## Mg3Hg2ZnTe6 (space group Cm)
MACE-MPA-0 (machine-learned potential) results
bulk elastic modulus: 36 GPa

## ZrPtSn2S8 (space group C2/m)
PET-OMAD-S (machine-learned potential) results
bulk elastic modulus: 38 GPa

## W2PtCo2Si4 (space group P3m1)
DFT (r2SCAN) results
bulk elastic modulus: 214 GPa

## WMoIr2Ru4 (space group Amm2)
DFT (r2SCAN) results
bulk elastic modulus: 345 GPa